HSE06 predicts that Cs2K2Mg4SbAs3 (I4mm, No. 107) has a calculated band gap of 1.59 eV.